First-principles data

According to r2SCAN+rVV10, Cu2InTe2 (I4/mmm) has a magnetic moment per atom of 0.0 μ_B/atom.

At the r2SCAN, with the LDA for the positron level, Ni8O7 (Fm-3m) shows a bulk positron lifetime of 107 ps.

According to r2SCAN+rVV10, ordered Hg0.4Cd0.6S (I-4m2) has a compression modulus of 63 GPa.

According to r2SCAN, the (131) surface of LuTa5C6 (C2/m) has a workfunction of 3.3 eV.

According to r2SCAN, PdGeAs (P213) has a calculated electronic band gap of 0.0 eV.

According to r2SCAN, samarium orthoborate (C2/c) has a compression modulus of 119 GPa.

According to HSE06, KAlSb4 (Pnma) has a calculated minimum direct energy gap of 0.76 eV and a mass per unit volume of 4.56 g/cm³.

At the r2SCAN level, CaRuSb (P4/nmm) shows a compression modulus of 74 GPa.